DFT results

With r2SCAN+rVV10, we obtain for orthorhombic YCl$_{2}$F (Immm, orthorhombic) an energy of formation of -3.26 eV/atom.
Calculations on monoclinic Co$_{3}$CrO$_{8}$ (Cc, monoclinic) with r2SCAN+U yield a field gradient Vzz (Cr) of 6.78 ×10²¹ V/m², a field gradient's asymmetry (Cr) of 0.26, a quadrupole coupling size (Cr) of 24.6 MHz and a highest NQR line (Cr) of 12.4 MHz.
Calculations on tetragonal SrMgPt$_{2}$Zn (I-4m2, tetragonal) with r2SCAN meta-GGA (remark: metallic, and in good metals electrons carry most of the heat) yield an electronic thermal conductivity by Wiedemann Franz at 300 K of 66 W/(m K), a bulk over shear modulus of 2.89, a longitudinal sound speed of 3.72 km/s, a transverse sound speed of 1.81 km/s, a mean sound speed of 2.03 km/s, a Debye temperature of 221 K and a minimum lattice thermal conductivity of 0.55 W/(m K).
With r2SCAN shifted to the HSE06 gap, we obtain for marcasite-type RuTe$_{2}$ (Pnnm, orthorhombic) a calculated onset above band gap of 0.65 eV, an onset of direct absorption at 10 per μm of 1.83 eV, a direct absorption at 589 nm of 20 per μm and an efficiency of an ideal solar cell 0.5 μm thick by direct absorption of 15.4 %.
Calculations on monoclinic Ag$_{2}$TiF$_{7}$ (C2/c, monoclinic) with r2SCAN meta-GGA yield a nearest neighbours (Ti–F) of 1.88 Å and a nearest neighbours (Ag–F) of 2.14 Å.
With r2SCAN meta-GGA, we obtain for tetragonal BaAu$_{3}$Si (P4/nmm, tetragonal) a states at Fermi level with spin-orbit coupling of 0.48 per eV per atom.
With r2SCAN+rVV10, we obtain for monoclinic C$_{16}$H$_{12}$ (P2$_{1}$/c, monoclinic) an elastic constant (C44) of 9.4 GPa, an elastic constant (C55) of 5.1 GPa, an elastic constant (C66) of 6.0 GPa, an elastic constant (C15) of 8.5 GPa, an elastic constant (C25) of -1.9 GPa and an elastic constant (C35) of -0.2 GPa.
With r2SCAN meta-GGA, we obtain for CrSiSe2F (P4/mmm) a mean Bader charge (Cr) of 1.03 e, a mean Bader charge (Si) of 1.87 e, a mean Bader charge (Se) of -0.97 e and a mean Bader charge (F) of -0.96 e.
Calculations on trigonal NiPdPuO$_{6}$ (P-31c, trigonal) with r2SCAN+U yield an electron density of states mass of 8.2 m_e, an effective density of conduction states at 300 K of 5.9e+20 per cm³, a distance to the next conduction band of its spin of 0.00 eV, a distance to the conduction bottom of the other spin of 0.42 eV, a hole mass of 4.7 m_e and a hole density of states mass of 7.7 m_e.
With HSE06 hybrid DFT, we obtain for trigonal RbCaNpCl$_{6}$ (P-31c, trigonal) a calculated least direct gap of 3.86 eV.
With r2SCAN+U, we obtain for triclinic Li$_{4}$MnTiW$_{2}$O$_{12}$ (P1, triclinic) a hole mass (at 8° from [011]) of 6.5 m_e, a hole mass (at 13° from [01−1]) of 11 m_e and a hole mass (at 9° from the normal to the bc plane) of 14 m_e.
Calculations on Na4Ag (I41/a) with r2SCAN meta-GGA yield a colour CIELAB (L*) of 94, a colour CIELAB (a*) of 0.00, a colour CIELAB (b*) of 6 and a colour CIELAB (C*) of 6.